Computed values

Q: What does LAK on r²SCAN geometries give for an O atom (bonded to 3 In and 1 Zn at 1.94 to 2.61 Å) in low-density non-crystalline InGaZnO<sub>4</sub> (mass density 5.53 g/cm³) (quenched structure 3, no defects) (remark: such values missed their lab check; a learned potential made the glass)?
A: The nuclear quadrupole coupling constant C_Q of ¹⁷O is 4.91 MHz.